K2PbBr4 [C2/m] by PET-MAD-S 1.6 (machine-learned potential) → Voigt–Reuss–Hill shear modulus 7.90 GPa, VRH-averaged elastic modulus E 20.17 GPa, Poisson's ratio (Voigt–Reuss–Hill average) 0.276, polycrystalline longitudinal sound velocity 2.545 km/s, polycrystalline transverse sound velocity 1.415 km/s, Debye temperature from elastic wave velocities 141.6 K
orthorhombic Na₂AgBr₃ [Immm] by DFT (PBEsol) → Voigt–Reuss–Hill shear modulus 11.42 GPa, VRH-averaged elastic modulus E 30.22 GPa, Poisson's ratio (Voigt–Reuss–Hill average) 0.323, polycrystalline longitudinal sound velocity 3.156 km/s, polycrystalline transverse sound velocity 1.613 km/s
W2RuAl [I4/mmm] by SevenNet-l3i5 (machine-learned potential) (remark: doubtful: the cell is unstable against strain in DFT) → Voigt–Reuss–Hill shear modulus 42.55 GPa, VRH-averaged elastic modulus E 121.0 GPa, single-crystal elastic constant C11 298.9 GPa, single-crystal elastic constant C12 295.1 GPa, single-crystal elastic constant C13 198.7 GPa, single-crystal elastic constant C33 338.6 GPa
rhombohedral Ga₅P₄Sb [R3m] by DFT (PBEsol) → Voigt–Reuss–Hill shear modulus 43.30 GPa, VRH-averaged elastic modulus E 108.7 GPa, single-crystal elastic constant C11 135.9 GPa, single-crystal elastic constant C12 45.78 GPa, single-crystal elastic constant C13 36.97 GPa, single-crystal elastic constant C33 154.0 GPa
cubic SrCaAlNbO₆ [F4̄3m] by MACE-MPA-0 (machine-learned potential) → Voigt–Reuss–Hill shear modulus 87.58 GPa, VRH-averaged elastic modulus E 223.9 GPa, maximum phonon frequency at Γ (simulation cell) 826.3 cm-1, Poisson's ratio (Voigt–Reuss–Hill average) 0.278, polycrystalline longitudinal sound velocity 7.726 km/s, polycrystalline transverse sound velocity 4.282 km/s
orthorhombic MgZn₃Se₃Te [Pmm2] by PET-OMAD-S (machine-learned potential) → Voigt–Reuss–Hill shear modulus 21.68 GPa, VRH-averaged elastic modulus E 57.38 GPa, Poisson's ratio (Voigt–Reuss–Hill average) 0.323, polycrystalline longitudinal sound velocity 4.109 km/s, polycrystalline transverse sound velocity 2.100 km/s, Debye temperature from elastic wave velocities 240.5 K
NaBSiS4 [I-4] by PET-OMAD-S (machine-learned potential) → Voigt–Reuss–Hill shear modulus 16.27 GPa, VRH-averaged elastic modulus E 43.37 GPa, single-crystal elastic constant C11 81.43 GPa, single-crystal elastic constant C12 24.72 GPa, single-crystal elastic constant C13 32.29 GPa, single-crystal elastic constant C33 53.46 GPa
CdZn3S2Te2 [Pm] by PET-MAD-S 1.6 (machine-learned potential) → Voigt–Reuss–Hill shear modulus 23.87 GPa, VRH-averaged elastic modulus E 62.43 GPa, Poisson's ratio (Voigt–Reuss–Hill average) 0.308, polycrystalline longitudinal sound velocity 4.089 km/s, polycrystalline transverse sound velocity 2.155 km/s, Debye temperature from elastic wave velocities 244.2 K
RhCu2Ga [P4/mmm] by PET-MAD-S 1.6 (machine-learned potential) → Voigt–Reuss–Hill shear modulus 71.61 GPa, VRH-averaged elastic modulus E 186.8 GPa, single-crystal elastic constant C11 220.6 GPa, single-crystal elastic constant C12 156.6 GPa, single-crystal elastic constant C13 114.2 GPa, single-crystal elastic constant C33 223.2 GPa
tetragonal TiNb₂Ru₃ [P4/mmm] by PET-OMAD-S (machine-learned potential) → Voigt–Reuss–Hill shear modulus 67.59 GPa, VRH-averaged elastic modulus E 184.7 GPa, single-crystal elastic constant C11 329.0 GPa, single-crystal elastic constant C12 152.2 GPa, single-crystal elastic constant C13 201.8 GPa, single-crystal elastic constant C33 305.6 GPa
tetragonal Sr₄CdO₅ [I4/mmm] by DFT (PBEsol) → Voigt–Reuss–Hill shear modulus 57.18 GPa, VRH-averaged elastic modulus E 143.4 GPa, single-crystal elastic constant C11 168.0 GPa, single-crystal elastic constant C12 65.02 GPa, single-crystal elastic constant C13 54.84 GPa
rhombohedral CdZn₆Se₇ [R3m] by r2SCAN meta-GGA → Voigt–Reuss–Hill shear modulus 26.74 GPa, VRH-averaged elastic modulus E 70.21 GPa, single-crystal elastic constant C11 103.9 GPa, single-crystal elastic constant C12 43.38 GPa, single-crystal elastic constant C13 37.90 GPa
tetragonal ScPt₂Ga [I4/mmm] by PET-MAD-S 1.6 (machine-learned potential) → Voigt–Reuss–Hill shear modulus 43.88 GPa, VRH-averaged elastic modulus E 119.8 GPa, single-crystal elastic constant C11 179.3 GPa, single-crystal elastic constant C12 130.3 GPa, single-crystal elastic constant C13 127.6 GPa, single-crystal elastic constant C33 212.4 GPa
InAl3B2As6 [P3m1] by DFT (PBEsol) → Voigt–Reuss–Hill shear modulus 38.83 GPa, VRH-averaged elastic modulus E 99.75 GPa, single-crystal elastic constant C11 120.7 GPa, single-crystal elastic constant C12 50.91 GPa, single-crystal elastic constant C13 40.86 GPa, single-crystal elastic constant C33 198.2 GPa
Sc3BPb [Pm-3m] by PET-OMAD-S (machine-learned potential) → Voigt–Reuss–Hill shear modulus 68.40 GPa, VRH-averaged elastic modulus E 159.7 GPa, single-crystal elastic constant C11 191.8 GPa, single-crystal elastic constant C12 24.18 GPa, single-crystal elastic constant C44 59.70 GPa, Poisson's ratio (Voigt–Reuss–Hill average) 0.168
monoclinic ZnBiS₂Cl [C2/m] by SevenNet-l3i5 (machine-learned potential) → Voigt–Reuss–Hill shear modulus 16.20 GPa, VRH-averaged elastic modulus E 42.52 GPa, Poisson's ratio (Voigt–Reuss–Hill average) 0.313, polycrystalline longitudinal sound velocity 3.259 km/s, polycrystalline transverse sound velocity 1.701 km/s, Debye temperature from elastic wave velocities 201.7 K
tetragonal NdFeSi₃ [I4mm] by SevenNet-0 (machine-learned potential) → Voigt–Reuss–Hill shear modulus 38.15 GPa, VRH-averaged elastic modulus E 102.6 GPa, single-crystal elastic constant C11 159.7 GPa, single-crystal elastic constant C12 79.13 GPa, single-crystal elastic constant C13 87.29 GPa, single-crystal elastic constant C33 165.2 GPa
tetragonal Pb₅SSe₄ [I4/mmm] by MACE-MPA-0 (machine-learned potential) → Voigt–Reuss–Hill shear modulus 22.11 GPa, VRH-averaged elastic modulus E 56.89 GPa, single-crystal elastic constant C11 72.02 GPa, single-crystal elastic constant C12 43.48 GPa, single-crystal elastic constant C13 17.36 GPa, single-crystal elastic constant C33 99.36 GPa
rhombohedral CaIrGaAl [R3m] by PET-OMAD-S (machine-learned potential) → Voigt–Reuss–Hill shear modulus 28.38 GPa, VRH-averaged elastic modulus E 74.04 GPa, single-crystal elastic constant C11 157.8 GPa, single-crystal elastic constant C12 87.68 GPa, single-crystal elastic constant C13 24.85 GPa, single-crystal elastic constant C33 65.15 GPa
Pb5Se4Te [C2/m] by SevenNet-0 (machine-learned potential) → Voigt–Reuss–Hill shear modulus 18.85 GPa, VRH-averaged elastic modulus E 48.98 GPa, Poisson's ratio (Voigt–Reuss–Hill average) 0.299, polycrystalline longitudinal sound velocity 2.889 km/s, polycrystalline transverse sound velocity 1.547 km/s, Debye temperature from elastic wave velocities 163.4 K
hexagonal HfTiZn₄Al₂ [P6̄m2] by PET-OMat-S (machine-learned potential) → Voigt–Reuss–Hill shear modulus 18.80 GPa, VRH-averaged elastic modulus E 52.85 GPa, single-crystal elastic constant C11 117.6 GPa, single-crystal elastic constant C12 101.0 GPa, single-crystal elastic constant C13 75.41 GPa, single-crystal elastic constant C33 110.2 GPa
Ba2ZnAsSb [P21/m] by DFT (PBEsol) → Voigt–Reuss–Hill shear modulus 14.98 GPa, VRH-averaged elastic modulus E 38.48 GPa, Poisson's ratio (Voigt–Reuss–Hill average) 0.284, polycrystalline longitudinal sound velocity 3.063 km/s, polycrystalline transverse sound velocity 1.682 km/s, Debye temperature from elastic wave velocities 172.9 K
trigonal Ni₂CuAl₂ [P3m1] by PET-OMat-S (machine-learned potential) → Voigt–Reuss–Hill shear modulus 51.16 GPa, VRH-averaged elastic modulus E 136.1 GPa, single-crystal elastic constant C11 209.4 GPa, single-crystal elastic constant C12 110.7 GPa, single-crystal elastic constant C13 76.53 GPa, single-crystal elastic constant C33 258.7 GPa
tetragonal TaNbRu₄Co₂ [I4/mmm] by SevenNet-0 (machine-learned potential) → Voigt–Reuss–Hill shear modulus 42.60 GPa, VRH-averaged elastic modulus E 120.9 GPa, single-crystal elastic constant C11 333.8 GPa, single-crystal elastic constant C12 182.9 GPa, single-crystal elastic constant C13 222.4 GPa, single-crystal elastic constant C33 324.6 GPa
Fr3Cs3H2Br4 [C2/m] by DFT (PBEsol) → Voigt–Reuss–Hill shear modulus 5.40 GPa, VRH-averaged elastic modulus E 13.80 GPa, Poisson's ratio (Voigt–Reuss–Hill average) 0.279, polycrystalline longitudinal sound velocity 1.974 km/s, polycrystalline transverse sound velocity 1.093 km/s
orthorhombic Cd₂HgZnS₄ [Amm2] by Stillinger-Weber (force field) → Voigt–Reuss–Hill shear modulus 32.84 GPa, VRH-averaged elastic modulus E 84.50 GPa, Poisson's ratio (Voigt–Reuss–Hill average) 0.286, polycrystalline longitudinal sound velocity 4.490 km/s, polycrystalline transverse sound velocity 2.456 km/s, Debye temperature from elastic wave velocities 284.3 K
Na3Ti2CoO6 [C2/m] by SevenNet-0 (machine-learned potential) → Voigt–Reuss–Hill shear modulus 45.12 GPa, VRH-averaged elastic modulus E 117.6 GPa, maximum phonon frequency at Γ (simulation cell) 491.1 cm-1, alloy formation enthalpy from the R3̄m parent compounds NaCoO₂ and NaTiO₂ -217.1 meV/atom, Poisson's ratio (Voigt–Reuss–Hill average) 0.304, polycrystalline longitudinal sound velocity 6.258 km/s
orthorhombic TiZn₅ [Cmmm] by PET-MAD-S 1.6 (machine-learned potential) → Voigt–Reuss–Hill shear modulus 45.75 GPa, VRH-averaged elastic modulus E 117.3 GPa, Poisson's ratio (Voigt–Reuss–Hill average) 0.282, polycrystalline longitudinal sound velocity 4.588 km/s, polycrystalline transverse sound velocity 2.527 km/s, Debye temperature from elastic wave velocities 344.0 K
hexagonal Sc₃PtGa₅ [P6̄2m] by PET-OMat-S (machine-learned potential) → Voigt–Reuss–Hill shear modulus 59.30 GPa, VRH-averaged elastic modulus E 147.2 GPa, single-crystal elastic constant C11 161.7 GPa, single-crystal elastic constant C12 54.51 GPa, single-crystal elastic constant C13 66.22 GPa, single-crystal elastic constant C33 156.3 GPa
tetragonal MoFe₄ [I4/m] by EAM (force field) → Voigt–Reuss–Hill shear modulus 83.23 GPa, VRH-averaged elastic modulus E 217.0 GPa, single-crystal elastic constant C11 289.9 GPa, single-crystal elastic constant C12 108.9 GPa, single-crystal elastic constant C13 150.3 GPa, single-crystal elastic constant C33 259.9 GPa
monoclinic AlSbSe₃ [C2/m] by r2SCAN+D3(BJ) → Voigt–Reuss–Hill shear modulus 9.94 GPa, VRH-averaged elastic modulus E 25.82 GPa, Poisson's ratio (Voigt–Reuss–Hill average) 0.299
GaIn3N3As [P3m1] by HSE12s → Voigt–Reuss–Hill shear modulus 41.62 GPa, VRH-averaged elastic modulus E 111.6 GPa, single-crystal elastic constant C11 180.0 GPa, single-crystal elastic constant C12 75.70 GPa, single-crystal elastic constant C13 79.73 GPa, single-crystal elastic constant C33 222.6 GPa